First-principles data

Formula  Space group  Method  Formation energy from the elements [eV atom⁻¹]
In<sub>6</sub>PN<sub>5</sub>  P31m  DFT (PBEsol)  0.02